DFT results

| Crystal | Symmetry | Theory | Result |
|---|---|---|---|
| La6Pd6P17 | I-43m, #217 | r2SCAN meta-GGA | electrons per atom (filled shells, La 5d) 2.0; band centre from the Fermi level (filled shells, La 5d) -3.36 eV; electrons per atom (filled shells, La 4f) 0.2; band centre from the Fermi level (filled shells, La 4f) -2.27 eV; electrons per atom (filled shells, Pd 4d) 9.1; band centre from the Fermi level (filled shells, Pd 4d) -4.21 eV |
| (SeCl3)(AsF6) | P2_1/c, #14 | r2SCAN+rVV10 | electrons per atom (filled shells, As 4s) 0.6; band centre from the valence band top (filled shells, As 4s) -9.00 eV; electrons per atom (filled shells, As 4p) 0.9; band centre from the valence band top (filled shells, As 4p) -5.24 eV; electrons per atom (filled shells, Se 4p) 2.4; band centre from the valence band top (filled shells, Se 4p) -4.08 eV |
| TaFe2Pd | P4/mmm | r2SCAN meta-GGA | electrons per atom (filled shells, Ta 5d) 4.0; band centre from the Fermi level (filled shells, Ta 5d) -3.23 eV; electrons per atom (filled shells, Fe 3d) 6.8; band centre from the Fermi level (filled shells, Fe 3d) -2.46 eV; electrons per atom (filled shells, Pd 4d) 9.2; band centre from the Fermi level (filled shells, Pd 4d) -4.41 eV |
| TiMo4Cr | C2/m | r2SCAN meta-GGA | electrons per atom (filled shells, Ti 3d) 2.8; band centre from the Fermi level (filled shells, Ti 3d) -1.80 eV; electrons per atom (filled shells, Mo 4d) 5.2; band centre from the Fermi level (filled shells, Mo 4d) -2.54 eV; electrons per atom (filled shells, Cr 3d) 5.1; band centre from the Fermi level (filled shells, Cr 3d) -1.77 eV |